Simulation summary

When orthorhombic NaSi2N3 in Cmc2_1 is calculated with hybrid DFT (HSE06), the calculated minimum direct band gap is 5.83 eV.

When rhombohedral Na8Si7O18 in R-3m is calculated with DFT (r2SCAN), the magnetic moment per atom is 0.00 Bohr magnetons per atom.